DFT results

1. TiTa₃C₂P₂ [P3m1, #156]: MACE-MPA-0 (machine-learned potential) lowest optical-branch frequency at the BZ center (negative for an imaginary mode) 77.91 cm⁻¹
2. MgHg2Zn2Se5 [Imm2]: HSE06 lowest optical-branch frequency at the BZ center (negative for an imaginary mode) 20.57 cm⁻¹